crystal & functional & Hf–F interatomic distance for the bond that reacts in the first reactant [Å] & Mayer bond index for the Hf-F bond that reacts in the first reactant & Hirshfeld charge q_Hf in reactant 1 [e] \\
\hline
insertion HfF$_4$(g) + SiH$_2$(g) → Hf(SiH$_2$F)F$_3$(g) & ωB97X-D3(BJ) & 1.90 & 0.98 & 1.07 \\